Calculated properties

Compound	Space group	Method	Formation energy from the elements [eV per atom]	observed
monoclinic O4SiZr	P2, #3	GGA-PBEsol	-3.05	O4SiZr (zircon, I41/amd): formation enthalpy = -2033.4 kJ/mol
tetragonal GaNi2SiSr	I4mm, #107	GGA-PBE	-0.48	-
orthorhombic Mo2NbSe8W	Imm2, #44	PBE+D3(BJ)	-0.69	-
orthorhombic Br3Cu2Na	Cmcm, #63	AM05	-0.67	-